{"compound": "LiTiRhGe", "space_group": "F-43m", "method": "revPBE0", "computed smallest direct gap [eV]": 2.973}